ordered Sc0.5Al0.5N (space group P4/mmm), (100) in-plane biaxial strain of +1.2% by SevenNet-l3i5 (machine-learned potential) -> strain energy 4.223 meV/atom, mean in-plane stress (negative in compression) 5.435 GPa
Fe2MnNi (space group P4mm) by PET-OMat-S (machine-learned potential) -> second-order elastic constant C44 139.4 GPa, isotropic Poisson ratio (VRH) 0.116, polycrystalline longitudinal elastic wave velocity vl 4.927 km/s, transverse wave speed cT in a polycrystalline solid 3.248 km/s, Debye characteristic temperature from elastic data 479.2 K
Al4As6Ga3P (space group Cm), +2% (100) biaxial strain, out-of-plane dimension fixed by DFT (PBE) -> calculated band gap 0.82 eV
SiGe5P8 (space group Pm) by DFT (PBE) -> average volume per atom 23.8 A^3/atom
GeSSe, 2D slab by DFT (PBE) (remark: doubtful: the gap is so narrow that the bands may be crossed or inverted) -> calculated band gap 0.12 eV
Na2NiO2 (space group I4/mmm) by LAK (remark: not the ground state) -> maximum local spin moment 1.376 μ_B
ordered WS0.75Se1.25 (space group P3m1), (0001) in-plane biaxial strain of +2% by PBE+D3(BJ) -> calculated smallest direct gap 1.020 eV
cubic CdSe (space group F-43m) by WC -> compression modulus 53 GPa [measured: CdSe (P63mc): bulk modulus 55 GPa]
NbWCr2N2 (space group P4/nmm), P4/nmm order with 0% unlike pairs by WC -> mean density of states in a window of roughly ±0.4 eV centred on EF 0.473 states/eV per atom
GeSi2N4 (space group Pm), -0.8% biaxial strain in the (100) plane by r2SCAN meta-GGA -> calculated band gap 4.04 eV
Mg2SeTe3Zn2 (space group Pm), (001) in-plane biaxial strain of +3% by GLLB-SC -> mh* (harmonic average over directions) 0.410 m0
Ag3Co3Sn2 (space group R-3m) by DFT (PBEsol) -> average volume per atom 15.3 A^3/atom